Simulation summary

- calcite-type manganese(II) carbonate: r²SCAN calculated Kane energy of the transition across the least direct gap 0.47 eV
- hexagonal Bi2Ge2Te5, gap: HSE06, wavelength: 193, thickness: 500: r²SCAN+D4 calculated Kane energy of the transition across the least direct gap 7.18 eV